DFT results

[r2SCAN-D4//ωB97X-D3(BJ)] gas-phase dissociative ionization e⁻ + BCl(OtBu) → B(OtBu) + Cl⁺ + 2 e⁻ (remark: not checked against measurements): thermochemical threshold at 0 K = 16.53 eV
[harmonic transition-state theory on rev-vdW-DF2] dissociation of adsorbed CH3CH into adsorbed CH3C and an adsorbed H atom on Si-terminated PtSi(011) (axes b < a < c) (remark: this method missed its lab check on barriers): log10 kf(200 °C) in s⁻¹ = -2.1, log10 kf(300 °C) in s⁻¹ = 0.6, log10 kf(400 °C) in s⁻¹ = 2.5
[LAK ΔSCF on r2SCAN geometries] InGaZnO4 with an amorphous structure, In atom (neighbours O at 2.15, 2.16, 2.25, 2.34 and 2.42 Å; H at 1.79 Å; nearest metal Zn at 3.06 Å; 1.79 Å from the defect) at an O vacancy holding one H (charge -1; as H on metal; the missing O was bonded to 1 In, 1 Ga and 1 Zn; nearest metals In at 1.8 Å, Zn at 1.9 Å, Ga at 2.1 Å, In at 2.7 Å and In at 3.5 Å) (remark: not checked against measurements; a learned potential made the glass; it may ionize in a larger cell; metals trap two of the electrons, and in HSE06 such forms are almost never as stable as charge +1; without the cell's charged background, about 0.2 eV higher per unit of positive charge): indium 3d core-level binding energy minus its mean value in the film without defects = -0.28 eV
[r2SCAN (VASP)] Ge [Fd-3m], Bi_Ge at the ESF on the (111) plane, q = +1 (remark: not checked against measurements): segregation energy at the site closest to the fault plane (negative = bound) = -0.013 eV, E_seg at the most stable site near the fault, negative for binding = -0.073 eV